First-principles data

PdCo3Ge2Si2 (space group Pm, No. 6)
functional: revPBE
D(E) averaged from about 0.2 eV below to about 0.2 eV above E_F: 0.481 states/eV per atom

Sn4Ge3 (space group C2/m, No. 12), pressurized to 4 GPa
functional: DFT-PBE
remark: doubtful
D(E) averaged from about 0.2 eV below to about 0.2 eV above E_F: 0.463 states/eV per atom

CoPtAl (space group F-43m, No. 216)
functional: LAK
D(E) averaged from about 0.2 eV below to about 0.2 eV above E_F: 1.246 states/eV per atom
mean carrier speed at the Fermi energy: 2.481 10⁵ m/s
electron spin polarization in an energy window around E_F: -72.14 %
maximum local spin moment: 2.230 μB

NbTa2Si6 (space group C222), on the lattice of NbV2Si6
functional: revTPSS
D(E) averaged from about 0.2 eV below to about 0.2 eV above E_F: 0.355 states/eV per atom